First-principles data

## C₈H₈N₂Se₂ [C2/c, #15], at 3 GPa
rVV10 results
remark: doubtful
orientationally averaged effective hole mass (harmonic average): 1.782 m0